Computed values

With hybrid DFT (HSE06), we obtain for Hf2Pd2Ni2ZnGa (P-4m2) (2 + 2 superlattice) a computed band-gap energy of 0.0 eV.
With r²SCAN-L, we obtain for Cu$_{2}$C$_{2}$N$_{2}$SeS (P3m1) (superlattice, 1/1 stacking) an electron effective mass m* of 0.53 m0.
With evGW0@r²SCAN, we obtain for Rb$_{2}$K$_{2}$ZnCdPbSn (Cm) (superlattice, 1/1 stacking) a computed band-gap energy of 0.8 eV.
Calculations on stannite copper cadmium germanium sulfide with DFT (r2SCAN) yield a hole effective mass m$_{h}$* harmonically averaged over directions of 0.361 m0.